{"formula": "CuAl3", "sg": "C2/m", "case": "(010) surface, 5.6 Å film", "xc": "PBEsol", "mean distance to the nearest neighbour [Å]": 2.580, "distance between the film's outermost nuclei [Å]": 4.267, "shortest distance between two atoms [Å]": 2.516}
{"formula": "ordered Hf0.25Zr0.75O2", "sg": "#111", "case": "substitutional niobium on the zirconium site (Nb_Zr) (site 1 of 2), 1/6 substitution", "xc": "PBE", "net spin moment of the cell [μB]": 1}
{"formula": "TaW2Mo(010) surface", "sg": "#35", "case": "t_film = 4.5 Å", "xc": "LDA", "density of states within about 0.2 eV of the Fermi level [states/eV per atom]": 1.014}
{"formula": "InGa2Al3N6", "sg": "#156", "case": "substitutional iron on the gallium site (Fe_Ga) (site 1 of 2), 1/6 substitution", "xc": "PBEsol", "net spin moment of the cell [μB]": 4.999, "largest spin moment on one atom [μB]": 3.736}
{"formula": "body-centered cubic Mo", "xc": "PW91", "density of states within about 0.2 eV of the Fermi level [states/eV per atom]": 0.641, "mean Fermi velocity [10⁵ m/s]": 7.836}
{"formula": "LaCuOSe", "sg": "#129", "xc": "PBEsol", "formation energy [eV/atom]": -2.07}
{"formula": "Zn3CdS3Se", "sg": "Amm2", "xc": "r2SCAN", "formation energy [eV/atom]": -0.88}
{"formula": "ordered AgGaSe1.5S0.5", "sg": "#5", "xc": "MACE-MPA-0 (machine-learned potential)", "volume [Å³/atom]": 24.9}